Relaxed structures from a DFT study of interstitial Cu at the P core of the 90° Shockley partial in InP (F-43m)

They can include metastable forms and reference structures, such as a clean host or a free molecule. Learned potentials proposed many of the starting structures, and made any amorphous part.

The defect in the dipole's cell (CuIn288P288, charge +3, net moment 2 μB), relaxed in r2SCAN:
577
Lattice="20.4103 -20.5032 0.021 22.9027 20.5032 -0.0398 0 0 16.707" pbc="T T T"
P 11.422 -10.68 0.021
P 18.675 -10.682 0.006
P 25.878 -10.661 0.003
In 21.086 -9.83 0.007
In 28.278 -9.829 0.007
P 21.132 -7.269 0.008
P 28.322 -7.273 0.03
In 8.955 -6.399 0.015
In 23.534 -6.407 0.016
In 30.717 -6.428 0.034
P 30.801 -3.867 0.03
P 37.695 -3.93 -0.002
P 8.863 -3.836 0.012
P 16.477 -3.845 -0.003
In 18.923 -2.988 0.006
In 26.085 -2.958 0.006
P 19.323 -0.451 0.005
P 3.577 -0.447 0.022
In 8.177 0.437 0.039
P 36.886 2.93 -0.009
P 22.063 2.984 -0.004
P 15.011 3.103 -0.007
In 17.39 3.905 0.002
In 24.482 3.864 -0.006
P 17.447 6.444 0.01
P 24.598 6.416 -0.002
P 31.888 6.351 0.038
In 34.312 7.24 -0.008
In 19.842 7.282 0
In 27.019 7.26 0.001
P 12.66 9.8 -0.007
P 19.849 9.831 0.007
P 27.055 9.82 -0.006
In 15.058 10.632 0.037
In 22.245 10.689 -0.008
In 29.475 10.668 0.007
P 22.191 13.247 -0.015
P 29.444 13.234 -0.017
In 17.407 14.027 -0.001
In 24.594 14.097 -0.023
In 19.644 17.49 -0.035
In 31.874 3.774 0.112
P 15.019 13.178 0.095
In 14.554 0.595 0.205
In 33.206 -3.08 0.299
P 33.944 -0.613 0.905
In 12.048 0.632 1.433
P 36.017 -0.63 1.743
P 12.75 -3.72 1.947
In 12.673 -6.312 2.038
P 30.053 -0.497 2.01
In 25.377 0.439 1.995
In 40.868 0.445 2.029
P 11.44 3.064 2.006
In 6.756 3.896 2.032
In 13.805 3.966 2.047
In 9.068 7.293 2.04
In 23.233 17.505 2.044
P 22.871 20.055 2.028
P 17.636 -17.512 2.084
In 20.044 -16.652 2.088
P 19.918 -14.1 2.09
P 27.093 -14.065 2.076
In 15.034 -13.273 2.097
In 22.319 -13.244 2.089
P 15.039 -10.692 2.093
P 22.287 -10.689 2.09
P 29.457 -10.674 2.087
In 31.869 -9.895 2.094
In 10.219 -9.785 2.114
In 17.464 -9.831 2.096
In 24.682 -9.828 2.094
P 31.856 -7.358 2.099
P 17.516 -7.262 2.102
P 24.722 -7.273 2.092
P 10.237 -7.195 2.1
In 19.94 -6.41 2.098
In 27.115 -6.422 2.101
P 27.233 -3.867 2.077
P 5.222 -3.835 2.099
P 20.099 -3.849 2.1
In 36.527 -3.141 2.107
In 7.644 -2.964 2.132
In 22.523 -2.972 2.087
In 29.626 -3.031 2.104
In 15.28 -2.947 2.069
P 15.856 -0.447 2.149
P 22.933 -0.433 2.061
In 4.763 0.43 2.112
In 18.245 0.426 2.129
P 4.402 2.974 2.07
P 18.5 2.978 2.093
P 25.707 2.982 2.063
In 35.555 3.715 2.079
In 28.161 3.824 2.075
In 20.898 3.851 2.091
P 35.513 6.31 2.068
P 21.005 6.405 2.091
P 28.244 6.388 2.082
P 13.852 6.49 2.087
In 30.679 7.228 2.131
In 16.262 7.272 2.098
In 23.407 7.274 2.089
P 16.256 9.813 2.12
P 23.439 9.832 2.084
P 30.709 9.809 2.095
In 18.649 10.664 2.096
In 25.849 10.687 2.081
P 18.597 13.215 2.096
P 25.813 13.25 2.07
In 20.983 14.084 2.076
In 28.228 14.104 2.073
P 20.846 16.64 2.054
In 34.239 -6.537 2.228
P 7.226 -0.414 2.22
P 33.04 2.882 2.251
P 34.177 -4.001 2.418
In 32.36 0.418 2.653
P 12.185 -0.403 3.853
P 39.584 -0.44 4.048
In 28.826 0.433 4.039
In 37.102 0.426 3.99
In 11.606 -2.911 4.096
P 26.441 -0.444 4.135
In 1.142 0.43 4.145
P 14.912 2.98 4.125
P 36.861 2.967 4.147
P 7.922 3.123 4.148
In 39.3 3.836 4.127
In 10.309 3.968 4.1
P 10.27 6.496 4.126
P 24.443 16.641 4.139
In 19.651 17.524 4.132
P 21.237 -17.524 4.177
In 23.627 -16.656 4.177
P 16.282 -14.108 4.178
P 23.51 -14.106 4.178
In 18.701 -13.252 4.177
In 25.898 -13.249 4.174
P 11.425 -10.691 4.194
P 18.679 -10.692 4.178
P 25.858 -10.701 4.178
In 28.25 -9.868 4.174
In 13.836 -9.78 4.173
In 21.089 -9.837 4.178
P 21.139 -7.277 4.179
P 28.256 -7.329 4.179
P 13.864 -7.191 4.154
In 30.668 -6.589 4.189
In 16.313 -6.376 4.187
In 23.54 -6.409 4.177
In 9.028 -6.283 4.19
P 30.648 -4.069 4.167
P 23.688 -3.853 4.172
P 37.716 -3.904 4.206
P 16.435 -3.81 4.197
P 9.056 -3.67 4.188
In 3.942 -3.01 4.178
In 18.904 -2.973 4.186
In 26.089 -2.986 4.167
P 3.553 -0.462 4.161
P 19.344 -0.44 4.243
In 14.643 0.422 4.206
In 21.78 0.433 4.182
P 29.358 2.946 4.184
P 22.084 2.98 4.171
In 17.315 3.834 4.171
In 24.505 3.846 4.159
P 31.883 6.345 4.243
P 17.41 6.389 4.186
P 24.617 6.407 4.167
In 19.809 7.248 4.177
In 34.315 7.225 4.163
In 12.67 7.303 4.174
In 27.034 7.273 4.166
P 12.652 9.837 4.179
P 19.833 9.803 4.18
P 27.08 9.841 4.164
In 15.065 10.619 4.215
In 22.229 10.673 4.172
In 29.502 10.712 4.174
P 22.181 13.23 4.164
P 29.507 13.295 4.156
In 17.408 14.045 4.19
In 24.582 14.084 4.156
In 8.266 0.615 4.319
In 31.855 3.769 4.332
P 15.039 13.156 4.267
In 32.934 -3.12 4.492
P 32.256 -0.634 5.129
In 10.965 0.63 5.801
P 30.175 -0.629 5.946
P 36.134 -0.504 6.133
In 40.829 0.431 6.143
In 29.585 -3.119 6.231
P 4.399 2.984 6.245
P 11.432 3.088 6.196
In 13.852 3.877 6.237
In 28.126 3.855 6.243
P 13.842 6.424 6.247
In 9.071 7.289 6.223
P 25.809 13.237 6.242
In 20.982 14.09 6.249
In 28.223 14.087 6.239
P 20.839 16.649 6.227
In 23.227 17.514 6.224
P 22.863 20.065 6.184
P 17.611 -17.521 6.259
In 20.026 -16.664 6.263
P 19.907 -14.108 6.269
P 27.094 -14.064 6.272
In 22.311 -13.254 6.268
In 15.077 -13.227 6.268
P 15.055 -10.659 6.258
P 22.279 -10.696 6.269
P 29.459 -10.673 6.26
In 31.864 -9.871 6.291
In 10.22 -9.788 6.281
In 17.481 -9.821 6.265
In 24.674 -9.837 6.262
P 17.53 -7.26 6.261
P 24.708 -7.283 6.266
P 31.856 -7.333 6.298
P 10.235 -7.198 6.277
In 27.104 -6.451 6.259
In 19.951 -6.409 6.264
In 12.671 -6.318 6.263
P 5.212 -3.855 6.258
P 20.108 -3.853 6.265
P 27.195 -3.9 6.272
P 12.738 -3.724 6.262
In 7.63 -2.977 6.256
In 22.53 -2.979 6.263
In 36.521 -3.049 6.277
In 15.246 -2.923 6.301
P 7.064 -0.456 6.296
P 22.937 -0.442 6.273
In 4.662 0.435 6.254
In 18.095 0.432 6.308
In 25.349 0.45 6.254
P 18.48 2.973 6.26
P 25.689 2.991 6.26
In 20.89 3.838 6.252
In 35.649 3.84 6.277
In 6.761 3.897 6.266
P 21.002 6.396 6.261
P 28.233 6.411 6.262
P 35.563 6.398 6.253
In 16.243 7.252 6.276
In 23.407 7.262 6.252
In 30.666 7.255 6.307
P 16.25 9.797 6.301
P 23.438 9.822 6.256
P 30.704 9.828 6.27
In 18.646 10.648 6.269
In 25.849 10.675 6.252
P 18.602 13.199 6.268
In 34.251 -6.527 6.368
P 15.618 -0.379 6.41
P 33.227 2.939 6.43
P 34.202 -3.985 6.483
In 33.857 0.468 6.816
P 10.537 -0.473 8.068
In 29.129 0.448 8.178
In 37.372 0.4 8.167
In 25.898 -13.21 8.349
In 28.278 -9.828 8.341
P 28.323 -7.272 8.335
P 13.893 -7.231 8.332
In 23.535 -6.407 8.347
P 30.801 -3.863 8.342
P 16.477 -3.845 8.349
In 11.284 -2.954 8.264
In 26.09 -2.962 8.346
P 39.759 -0.458 8.275
P 26.642 -0.442 8.274
In 1.133 0.424 8.334
In 21.737 0.44 8.335
P 36.888 2.93 8.344
P 7.944 2.995 8.327
P 22.064 2.984 8.348
P 29.392 2.982 8.309
P 15.011 3.103 8.346
In 39.301 3.849 8.322
In 10.288 3.942 8.299
In 24.482 3.864 8.34
P 24.598 6.415 8.348
P 10.261 6.475 8.309
In 34.313 7.241 8.345
In 12.671 7.264 8.333
P 12.66 9.799 8.339
P 27.055 9.82 8.347
In 22.245 10.689 8.345
P 22.191 13.247 8.338
P 29.444 13.234 8.336
In 24.594 14.097 8.331
P 24.463 16.656 8.311
In 19.642 17.489 8.324
P 21.234 -17.527 8.351
In 23.624 -16.659 8.355
P 16.285 -14.096 8.36
P 23.519 -14.103 8.355
In 18.702 -13.243 8.359
P 11.422 -10.679 8.375
P 18.676 -10.682 8.359
P 25.879 -10.661 8.351
In 13.845 -9.806 8.353
In 21.087 -9.83 8.355
P 21.133 -7.269 8.359
In 8.955 -6.399 8.368
In 16.334 -6.403 8.353
In 30.717 -6.424 8.369
P 37.691 -3.929 8.362
P 8.863 -3.836 8.365
P 23.694 -3.847 8.363
In 3.97 -2.997 8.352
In 18.923 -2.988 8.353
P 19.323 -0.451 8.357
P 3.577 -0.447 8.376
In 8.177 0.437 8.394
In 17.39 3.905 8.354
P 17.447 6.444 8.363
P 31.888 6.354 8.392
In 19.842 7.282 8.352
In 27.019 7.26 8.353
P 19.849 9.831 8.359
In 15.058 10.632 8.389
In 29.475 10.668 8.36
P 15.019 13.178 8.441
In 17.407 14.028 8.351
In 31.874 3.778 8.464
In 33.205 -3.079 8.635
In 14.553 0.596 8.558
P 33.944 -0.613 9.251
In 12.049 0.632 9.788
P 36.015 -0.631 10.095
P 12.749 -3.721 10.3
In 25.367 0.457 10.338
P 17.636 -17.512 10.438
In 20.044 -16.652 10.441
P 19.918 -14.1 10.444
P 27.093 -14.061 10.429
In 22.318 -13.246 10.441
P 15.039 -10.691 10.447
P 22.284 -10.69 10.442
P 29.457 -10.661 10.433
In 31.877 -9.903 10.442
In 17.464 -9.83 10.449
In 24.678 -9.836 10.436
P 31.868 -7.365 10.426
P 24.701 -7.278 10.442
In 27.091 -6.473 10.382
In 19.94 -6.409 10.448
In 12.673 -6.312 10.391
In 22.506 -2.964 10.433
In 29.656 -2.984 10.396
In 15.279 -2.946 10.42
P 30.055 -0.462 10.356
P 22.928 -0.428 10.415
In 40.868 0.445 10.383
P 4.403 2.976 10.423
P 18.5 2.978 10.445
P 25.704 2.995 10.416
P 11.441 3.064 10.362
In 35.558 3.718 10.432
In 28.161 3.827 10.422
In 6.757 3.898 10.385
In 20.898 3.852 10.442
In 13.806 3.966 10.401
P 35.514 6.313 10.421
P 21.005 6.406 10.443
P 28.244 6.39 10.435
P 13.853 6.491 10.44
In 9.067 7.298 10.393
In 23.407 7.275 10.439
P 23.439 9.833 10.437
P 30.709 9.811 10.448
In 18.65 10.664 10.449
In 25.85 10.687 10.434
P 18.596 13.215 10.449
P 25.814 13.25 10.423
In 20.983 14.083 10.43
In 28.229 14.104 10.427
P 20.846 16.64 10.41
In 23.233 17.506 10.399
P 22.871 20.056 10.383
In 15.035 -13.271 10.45
In 10.219 -9.784 10.468
P 17.517 -7.262 10.455
P 10.237 -7.195 10.454
P 27.256 -3.871 10.475
P 5.223 -3.834 10.453
P 20.089 -3.848 10.454
In 36.509 -3.142 10.467
In 7.645 -2.964 10.486
P 15.855 -0.447 10.502
In 4.764 0.431 10.466
In 18.244 0.427 10.48
In 30.679 7.23 10.484
In 16.263 7.272 10.451
P 16.257 9.813 10.472
In 34.25 -6.538 10.576
P 7.227 -0.413 10.575
P 33.043 2.888 10.605
P 34.147 -4.002 10.771
In 32.371 0.425 10.998
P 12.187 -0.404 12.206
In 37.101 0.427 12.343
In 11.606 -2.911 12.449
P 39.582 -0.44 12.402
In 28.826 0.448 12.389
P 21.239 -17.522 12.53
In 23.629 -16.653 12.531
P 16.282 -14.108 12.532
P 23.511 -14.103 12.532
In 18.701 -13.252 12.531
In 25.9 -13.247 12.528
P 11.425 -10.691 12.548
P 18.679 -10.691 12.532
P 25.852 -10.691 12.531
In 28.25 -9.896 12.529
In 13.836 -9.78 12.527
In 21.089 -9.837 12.532
P 21.137 -7.276 12.532
P 28.263 -7.303 12.535
P 13.864 -7.192 12.508
In 30.733 -6.634 12.539
In 16.313 -6.376 12.54
In 23.535 -6.407 12.53
In 9.028 -6.283 12.544
P 30.583 -4.077 12.513
P 23.664 -3.851 12.526
P 9.056 -3.67 12.542
In 3.944 -3.009 12.532
In 18.894 -2.971 12.538
In 26.021 -2.916 12.519
P 3.554 -0.461 12.514
P 26.434 -0.405 12.487
In 1.143 0.432 12.499
In 21.774 0.438 12.535
P 14.913 2.98 12.479
P 22.082 2.984 12.524
P 29.356 2.956 12.537
P 36.861 2.967 12.501
P 7.922 3.125 12.501
In 17.316 3.834 12.524
In 39.301 3.836 12.48
In 24.5 3.856 12.511
In 10.309 3.971 12.454
P 17.411 6.389 12.539
P 24.616 6.415 12.52
P 10.269 6.502 12.479
In 19.81 7.248 12.531
In 34.315 7.225 12.517
In 12.672 7.301 12.528
In 27.035 7.274 12.52
P 12.654 9.837 12.532
P 19.834 9.802 12.533
P 27.08 9.842 12.518
In 22.23 10.672 12.526
In 29.502 10.713 12.528
P 22.181 13.229 12.517
P 29.507 13.296 12.509
In 17.41 14.043 12.544
In 24.582 14.084 12.509
P 24.444 16.641 12.492
In 19.645 17.523 12.485
Cu 28.22 -4.876 12.563
P 37.708 -3.906 12.559
P 16.429 -3.81 12.55
P 19.341 -0.439 12.597
In 14.644 0.422 12.56
P 31.883 6.347 12.597
In 15.069 10.618 12.568
P 15.039 13.155 12.621
In 8.267 0.617 12.673
In 31.856 3.772 12.687
In 32.916 -3.121 12.852
P 32.252 -0.634 13.478
In 10.965 0.63 14.153
P 30.179 -0.6 14.3
P 36.133 -0.505 14.486
In 40.828 0.431 14.496
P 11.433 3.088 14.548
P 22.863 20.066 14.537
P 17.611 -17.521 14.613
In 20.026 -16.664 14.617
P 19.906 -14.108 14.623
P 27.094 -14.06 14.626
In 22.31 -13.256 14.623
In 15.076 -13.229 14.621
P 15.055 -10.661 14.612
P 22.274 -10.698 14.624
P 29.46 -10.661 14.621
In 31.872 -9.878 14.648
In 10.221 -9.788 14.635
In 17.48 -9.822 14.619
In 24.669 -9.846 14.626
P 17.529 -7.26 14.615
P 24.685 -7.288 14.624
P 10.235 -7.198 14.631
In 19.95 -6.409 14.621
In 12.671 -6.318 14.617
P 5.212 -3.854 14.611
P 20.096 -3.852 14.617
P 27.209 -3.899 14.59
P 12.738 -3.724 14.616
In 36.51 -3.051 14.628
In 7.631 -2.977 14.61
In 22.511 -2.972 14.622
P 7.065 -0.456 14.649
P 22.932 -0.437 14.625
In 4.663 0.437 14.607
In 25.336 0.472 14.614
P 4.4 2.986 14.599
P 18.48 2.973 14.614
P 25.684 3.006 14.614
In 20.89 3.84 14.608
In 35.646 3.837 14.63
In 6.761 3.9 14.619
In 13.853 3.878 14.591
In 28.125 3.857 14.601
P 13.842 6.425 14.601
P 21.002 6.397 14.616
P 28.233 6.412 14.617
P 35.562 6.396 14.607
In 9.071 7.294 14.577
In 16.244 7.252 14.63
In 23.407 7.264 14.608
P 23.438 9.823 14.611
P 30.704 9.829 14.623
In 18.647 10.647 14.622
In 25.849 10.675 14.606
P 18.602 13.197 14.622
P 25.809 13.237 14.595
In 20.982 14.089 14.602
In 28.223 14.087 14.592
P 20.839 16.648 14.576
In 23.227 17.515 14.576
P 31.866 -7.338 14.673
In 27.077 -6.5 14.688
In 34.262 -6.529 14.727
In 29.611 -3.069 14.651
In 15.245 -2.923 14.657
In 18.095 0.433 14.663
In 30.666 7.256 14.662
P 16.25 9.797 14.656
P 34.186 -3.987 14.841
P 15.618 -0.379 14.765
P 33.224 2.931 14.783
In 33.858 0.461 15.176
P 10.538 -0.473 16.42
In 37.372 0.4 16.522
In 11.284 -2.953 16.618
P 39.759 -0.458 16.628
P 26.639 -0.441 16.609
In 29.123 0.448 16.561
P 21.234 -17.527 16.704
In 23.624 -16.659 16.709
P 16.284 -14.097 16.714
P 23.518 -14.103 16.709
In 18.702 -13.244 16.714
In 25.898 -13.211 16.706
In 13.844 -9.807 16.707
P 13.893 -7.231 16.686
In 16.333 -6.403 16.707
P 23.691 -3.847 16.701
In 3.97 -2.997 16.705
In 1.133 0.424 16.687
In 21.737 0.44 16.694
P 7.944 2.995 16.68
P 29.391 2.981 16.666
In 39.3 3.849 16.675
In 10.288 3.942 16.65
P 10.261 6.474 16.66
In 12.671 7.264 16.688
P 24.463 16.656 16.663
